First-principles data

Crystal & Symmetry & Case & Method & Remark & Result \\
\hline
hafnium zirconate & Pc & hafnium-site rhodium ($\mathrm{Rh_{Hf}}$), polar orthorhombic phase, Hf and Zr in alternate (001) planes, charge +1, spin 1, about C1 symmetry, nucleus: Zr with 7 O at 2.03 to 2.33 Å, 3.4 Å from the atom with the most spin & DD-PBE0 on HSE06 geometries & hardly checked against measurements for such a metal; the isotropic part lacks core polarization & axial hyperfine parameter b of ⁹¹Zr (defined by A∥ = a + 2b) -0.69 MHz \\
wurtzite zinc(II) oxide & P6$_{3}$mc & zinc-site platinum ($\mathrm{Pt_{Zn}}$), spin state with total moment 0 μB for defect charge 0 and 1 μB for defect charge -1, metastable form of the defect at charge 0 & DD-r²SCAN & a lower electronic state was found; such values missed their lab check & emission linewidth at 0 K for hole capture by the -1 charge state 0.39 eV \\